First-principles data

oxygen vacancy (V_O) with adjacent lanthanum-for-hafnium substitution (2 La for 2 Hf) near the interface of amorphous InGaZnO₄ with amorphous HfO₂, 5.7 Å into the amorphous HfO2 from interface 1 / HISS (remark: one site in one model; a lower structure may be missing; a hybrid's energy for a metal is a doubtful reference; not checked against measurements) / passivation reaction energy (negative if exothermic) exchanging atoms with double hcp La and hcp Hf (Fermi level at mid-gap of amorphous InGaZnO4): 3.43 eV